{"compound": "Si2GeO6", "space_group": "C222", "system": "+1% equibiaxial strain in (001)", "method": "rigid-ion Morse (force field)", "ΔE vs. the undeformed cell [meV/atom]": 1.208, "mean in-plane stress σ_∥ (positive = tensile) [GPa]": 1.292}
{"compound": "B3N2P", "space_group": "Cm", "method": "PBE", "average electron effective mass [m₀]": 0.50}
{"compound": "Ca2BiNbO6", "space_group": "P4/mmm", "method": "revPBE", "remark": "doubtful", "N(E) within ~0.2 eV of E_F [states/eV per atom]": 0.121}
{"compound": "TiTaO4", "space_group": "Cmmm", "method": "LDA", "remark": "doubtful: it includes the strain energy of another functional's geometry", "heat of formation [eV/atom]": -3.2}